First-principles data

Q: What does N12-SX give for LaC<sub>8</sub> (space group P6/mmm)?
A: The calculated electronic band gap is 0.00 eV.

Q: What does HSE06 give for AuK<sub>3</sub>I<sub>2</sub> (space group I4/mmm)?
A: The calculated electronic band gap is 3.46 eV.